compound; space group; theory; V/N [Å^3/atom]
GaW; C2/m, #12; r2SCAN; 17.4
Mn3Cr2Ti3C3; P4/mmm, #123; PBEsol; 10.6
WCo3N5; P-1, #2; r2SCAN; 12.8
LaAlSiS5; C2/c; r²SCAN+rVV10; 21.1